Task: estimate the transition-state theory on rev-vdW-DF2//r2SCAN+rVV10 result for the reaction AsH3(g) → AsH2* + H* (dissociative adsorption) at the two atoms of one dimer (bare Si and bare Si) on clean Si(001)-2×1, strained by −1.5% in its plane (2.29 nm² cell) (remark: r2SCAN+rVV10 missed its lab check on barriers).
Answer: log10 of the rate constant of crossing the barrier in s⁻¹ (from the adsorbed state, 800 °C) 10.2 and log10 of the rate constant of crossing the barrier in s⁻¹ (from the adsorbed state, 1000 °C) 10.6

Q: What does transition-state theory on HSE06-D3(BJ)//r2SCAN+rVV10 with a ωB97M-V cluster correction give for the etch step (*O)3Ge(OH) + HF(g) + H2O(g) → (*O)3GeF + H2O(g) + H2O(g) (HF replacing OH, with H2O as the proton's relay; Ge in place of the reacting Si atom) on α-cristobalite SiO2(101) with 4.9 single silanols per nm² (1.63 nm² cell) (remark: r2SCAN+rVV10 missed its lab check on barriers; a lower path may exist; the products lie above the transition state)?
A: The log10 of the rate constant of crossing the barrier in s⁻¹ (from the adsorbed state, 25 °C) is -0.8, the log10 of the rate constant of crossing the barrier in s⁻¹ (from the adsorbed state, 250 °C) is 4.6 and the log10 of the rate constant of crossing the barrier in s⁻¹ (from the adsorbed state, 600 °C) is 7.5.

Q: What does transition-state theory on r2SCAN+rVV10 give for the reaction GeH2* → Ge* + H2(g) (elimination from an adsorbed fragment; the group's H leaves with one of its own H atoms) bridging the two atoms of one dimer (Ge and Ge) on otherwise adsorbate-free Si(001)-(2×1) capped by one monolayer of Ge (2.36 nm² cell) (remark: not checked against measurements; the surface rearranged as it relaxed)?
A: The log10 of the rate constant of crossing the barrier in s⁻¹ (400 °C) is 5.3, the log10 of the rate constant of crossing the barrier in s⁻¹ (600 °C) is 7.1, the log10 of the rate constant of crossing the barrier in s⁻¹ (800 °C) is 8.2 and the log10 of the rate constant of crossing the barrier in s⁻¹ (1000 °C) is 8.9.